DFT results

Q: What does DD-RSH-CAM give for Na(i) in rhombohedral BaTiO3 (No. 160) (remark: this charge state isn't settled)?
A: The closest sodium–oxygen distance, charge state +1 is 2.06 Å and the closest sodium–oxygen distance, charge state 0 is 2.07 Å.